Computed values

| Compound | Symmetry | System | experimental value | Method | Remark | Result |
|---|---|---|---|---|---|---|
| orthorhombic NiPtSi₂ | Pmn2₁, #31 | - | - | revPBE | - | calculated bandgap 0.00 eV |
| orthorhombic TaTiW₂ (010) surface | Cmm2, #35 | 4.5 Å film | - | EAM (force field) | - | E_surf 2.07 J m-2 |
| monoclinic C₅Nb₂TaW₃ | Cm, #8 | - | - | PET-OMAD-S (machine-learned potential) | - | transverse elastic wave velocity in the polycrystal 3.519 km/s; Θ_D (elastic) 521.1 K |
| monoclinic As₂Ga₃Sb (010) surface | Cc, #9 | 7.1 Å film | - | HSE06@PBE | - | calculated bandgap 1.46 eV |
| trigonal Ge₅Si (11-20) surface | P3m1, #156 | 4.0 Å film, hydrogen-capped | - | DFT (PBE) | - | IP 4.98 eV |
| orthorhombic Ba₃O₁₂Sn₄Sr | Pmm2, #25 | - | - | SevenNet-l3i5 (machine-learned potential) | - | volume per atom 14.5 A^3/atom |
| orthorhombic GeO₈Si₂Sn | Cmm2, #35 | - | - | PBEsol0 | - | calculated largest gap near E_F 5.186 eV; calculated E_LUMO − E_HOMO 5.186 eV |
| K3P | P63/mmc | neutral K vacancy (11-fold site), 24-atom cell, K-rich | - | DFT-LDA | - | E_form 0.97 eV |
| hcp Pd (0001) surface | P6₃/mmc, #194 | 13.7 Å film | - | DFT (PBEsol) | - | density of states within about 0.2 eV of the Fermi energy 2.292 states/eV per atom |
| 1T-S₂Sn | - | freestanding sheet, 1 layer | S2Sn (P-3m1): ionisation energy = 6.44 eV (single crystal, 300 K, slight surface contamination, possible band bending, XPS) | r²SCAN+D3(BJ) | - | IP 7.06 eV |
| RuSiTi | - | (001) thin film, about 7 Å thick (on the ordered crystal's own axes), with C for the outermost Si | - | DFT (PBE) | - | workfunction 3.15 eV |
| trigonal CGa₂O | P3m1, #156 | - | - | PW91 | doubtful: it includes the strain energy of another functional's geometry | formation energy -0.46 eV atom⁻¹ |
| cubic ordered Si₀.₇₅Ge₀.₂₅C | Pm-3m, #221 | - | - | DFT (PBE) | - | incompressibility 214 GPa |
| Au3Ag4In5 | Cm | - | - | DFT (PBE) | doubtful: it includes the strain energy of another functional's geometry | formation energy -0.08 eV atom⁻¹ |
| Zn4S3Se | Cm | (010) surface, 9.8 Å film | - | HSE06@PBE | - | electron affinity (EA) 3.51 eV |
| orthorhombic CdHgTe₃Zn (100) surface | Imm2, #44 | 4.5 Å film | - | r2SCAN meta-GGA | - | average nearest-neighbor distance ⟨d_NN⟩ 2.676 Å; slab thickness d between the centres of the outermost atoms 3.090 Å; shortest interatomic distance d_min 2.573 Å |